Task: estimate the r2SCAN result for rhombohedral InAu2Ge [#166].
Answer: interband ε2 at 3 eV 6.1 and interband ε2 at 5 eV 3.9